* AcSCl (Pnma): r2SCAN+rVV10 mass density 6.05 g cm⁻³, energy relative to competing phases -1 meV atom⁻¹, cohesive energy per atom 5.48 eV per atom
* SrLa2O4 (R-3m): r2SCAN+rVV10 total magnetic moment per atom 0.0 Bohr magnetons per atom